{"compound": "CaGeP", "space_group": "P4/nmm, tetragonal", "method": "r²SCAN", "hyperbolic bandwidth [eV]": 0.71, "average interband contribution to Im(ε) in the 800–2500 nm range": 1.8}
{"compound": "Sc2MgCBi", "space_group": "P4/mmm, tetragonal", "method": "r²SCAN", "⟨q_Bader⟩(Sc) [e]": 1.54, "⟨q_Bader⟩(Mg) [e]": 1.60, "⟨q_Bader⟩(C) [e]": -2.61, "⟨q_Bader⟩(Bi) [e]": -2.06}